First-principles data

rSCAN predicts that a C_i× center in In2La6NO (#225) (simulation box of 40 atoms) has a D(E) averaged from about 0.4 eV below to about 0.4 eV above EF of 0.517 states/eV per atom.
PBEsol gives Si8C6SnGe (#6) a D(E) averaged from about 0.4 eV below to about 0.4 eV above EF of 0.145 states/eV per atom.
rMS-RPBEl gives an In_Si center in ZnNb4Si (#124) (1 out of 4) a D(E) averaged from about 0.4 eV below to about 0.4 eV above EF of 0.701 states/eV per atom.
HSE06 predicts that Pt substituting for Rh (11-fold site) in SrRh6Sb3As (P-6m2) (1 in 18) has a D(E) averaged from about 0.4 eV below to about 0.4 eV above EF of 0.353 states/eV per atom.
LDA predicts that Ag4Mg4SrBa3 (#38) has a D(E) averaged from about 0.4 eV below to about 0.4 eV above EF of 0.677 states/eV per atom.
HSE06 predicts that Se substituting for N in TaMoN (P4/nmm) (6.25% Se) has a D(E) averaged from about 0.4 eV below to about 0.4 eV above EF of 0.233 states/eV per atom.
PBEsol predicts that a Co_Pd center in a sheet of Pd2FeO6 (1 out of 8) has a D(E) averaged from about 0.4 eV below to about 0.4 eV above EF of 0.399 states/eV per atom, a spin polarization near the Fermi level of -94.67 %, a net spin magnetic moment per cell of 9 μ_B and a maximum local spin moment of 1.754 μ_B.
PBEsol predicts that a Ga_Ge center in FeRuSrGe2 (#119) (with 10% gallium) has a D(E) averaged from about 0.4 eV below to about 0.4 eV above EF of 0.746 states/eV per atom, a spin polarization near the Fermi level of -45.07 %, a net spin magnetic moment per cell of 8.861 μ_B and a maximum local spin moment of 1.971 μ_B.